DFT results

tetragonal ZnCdMg2O4 (P4/mmm, No. 123)
functional: PBEsol
energy of formation: -1.89 eV per atom

orthorhombic NiGe (Pnma, No. 62)
functional: PBEsol
energy of formation: -0.37 eV per atom